Simulation summary

Calculations on the initial uptake of MoOCl4 with no inhibitor on clean Ru(10-10) vs. amorphous SiO2 with 4.1 OH/nm² (precursor gas at 10 Pa) with transition-state theory on rev-vdW-DF2//r2SCAN+rVV10 (no better than guessing on published processes) (remark: this method missed its lab check on sticking probabilities; first steps on ideal surfaces, not a film's selectivity; one patch of a glass that a learned potential made; the slab has a lower form; this approach missed its lab check on selectivity; uptake on Ru(10-10) may be too high) yield a log10 of the ratio of the uptake rate on Ru(10-10) to that on SiO2 at 250 °C of 2.3, a log10 of the ratio of the uptake rate on Ru(10-10) to that on SiO2 at 400 °C of 2.9 and a log10 of the ratio of the uptake rate on Ru(10-10) to that on SiO2 at 550 °C of 3.2.